First-principles data

* BaHOCl in Pnma, (010) surface, 9.5 Å film: r2SCAN computed VBM–CBM gap 5.2 eV